Calculated properties

tetragonal SrHg2In2 (#139) by DFT (r2SCAN) -> formation energy -0.4 eV per atom
NaPd5 (P6/mmm) by DFT-PBEsol -> formation energy 0.1 eV per atom
hexagonal BaGaSn (#186) by DFT (r2SCAN) -> formation energy -0.7 eV per atom
hexagonal Re2C (#194) by DFT (r2SCAN) -> formation energy 0.2 eV per atom
Li2IrAl (F-43m) by DFT (r2SCAN) -> formation energy -0.5 eV per atom
rhombohedral ordered CuAs1.5P0.5 (#148) by DFT (r2SCAN) -> formation energy 0.1 eV per atom
orthorhombic sodium fluoroberyllate (Na2BeF4) (#70) by DFT (r2SCAN) -> formation energy -3.2 eV per atom
Cu2Th3P2O4 (R-3m) by DFT (r2SCAN) -> formation energy -2.7 eV per atom